1. InGa2TeSe2 (Cm), ultrathin sheet, 2 layers thick: r2SCAN+D3(BJ)-ATM electron effective mass m* 0.17 m_0
2. B4CO4 (I-4): DFT-PBEsol electron effective mass m* 0.55 m_0
3. YbRh2Si2 (ytterbium rhodium silicide) (I4/mmm), Fe replacing Rh, 1 of 10 replaced: SG4 (remark: doubtful) N(E) within ~0.4 eV of EF 0.368 states/eV per atom
4. HfO2 (Pca21), Y substituting for Hf, 12.5% Y: r2SCAN+D3(BJ) net spin magnetisation per cell 1 μB, largest local spin magnetic moment μ_spin 0.238 μB
5. Ba2Cu2S3O (Fmmm): SevenNet-0 (machine-learned potential) (remark: doubtful: the cell and its end members may not have kept one structure) ΔH_mix relative to BaCuO2 (P4/mmm) and BaCuS2 (P4/mmm) 68.55 meV atom⁻¹
6. Ti2Nb(001) surface (I4/mmm), 13.1 Å thick film: DFT-PBEsol N(E) within ~0.2 eV of EF 1.702 states/eV per atom
7. ScMo2Al2In2 (Imm2): rVV10 N(E) within ~0.4 eV of EF 0.547 states/eV per atom
8. TiCo3, (0001) film, about 8 Å thick: WC computed bandgap 0.0 eV
9. α-MoB2 (P6/mmm): HSE12 N(E) within ~0.4 eV of EF 0.367 states/eV per atom
10. Nb4IrPd3Si4 (Pm), Ta replacing Nb (site 3 of 4), 1 of 8 replaced: vdW-DF2 (remark: doubtful: it includes the strain energy of another functional's geometry) ΔE_sub 0.3 eV
11. Cd2HgS2Te(100) surface (I-4m2), 4.3 Å thick film: DFT-HSE06 conduction band minimum below the vacuum level 3.8 eV
12. Mg2HgZnTe4 (P3m1): PET-MAD-S 1.6 (machine-learned potential) lowest Γ-point phonon frequency excluding acoustic modes (imaginary reported as negative) 16.95 cm⁻¹
13. orthorhombic magnesium silicon nitride (Pna2_1), Ca replacing Mg, 1 of 8 replaced: MACE-MPA-0 (machine-learned potential) ΔE_sub 0.2 eV
14. Ir5CuAl4(110) surface (P4/mmm), 4.2 Å thick film: DFT-HSE06 N(E) within ~0.2 eV of EF 0.429 states/eV per atom
15. HfGeO4 (hafnium germanate) (C2/c), Ag replacing Hf, 1 of 4 replaced: DFT-r2SCAN ΔE_sub 14.5 eV
16. V2Pt3Zn(110) surface (P4/mmm), 5.8 Å thick film: DFT-r2SCAN N(E) within ~0.2 eV of EF 0.794 states/eV per atom
17. Cd2Zn3S2Te3 (Cm), Ga replacing Cd (next to 4 Te), 1 of 6 replaced: DFT-r2SCAN ΔE_sub 0.8 eV
18. Au4AgSn (C2/m): DFT-r2SCAN a-axis lattice constant 5.080 Å, b-axis length 8.910 Å, lattice parameter c 5.070 Å, density 15.27 g/cm3, mean nearest-neighbour distance 2.931 Å, lattice angle β of the conventional cell 105.9 °
19. Cu2ZnSnS3Se (P1), Te substituting for S (site 2 of 3), 1 in 12: MACE-MPA-0+D3(BJ) (machine-learned potential) ΔE_sub 1.0 eV
20. CsSnSb (P63mc), Si substituting for Sb, 1 in 8: DFT-r2SCAN (remark: doubtful: the moment doesn't fit the electron count, so bands are partly filled on this k-mesh) net spin magnetisation per cell 0.891 μB, largest local spin magnetic moment μ_spin 0.109 μB
21. Sc2PdCu2 (P4/mbm): HSEsol N(E) within ~0.2 eV of EF 0.611 states/eV per atom
22. TiNiCuZn (F-43m): DFT-PBEsol a-axis lattice constant 5.849 Å
23. Sc2BiSbS4 (C2): DFT-r2SCAN (remark: doubtful: the cell and its end members may not have kept one structure) ΔH_mix relative to ScBiS2 (C2/c) and ScSbS2 (C2/c) -1.151 meV atom⁻¹
24. YScCu2O4(11-20) surface (P-3m1), 5.0 Å thick film: DFT-HSE06 surface energy γ 1.1 J/m2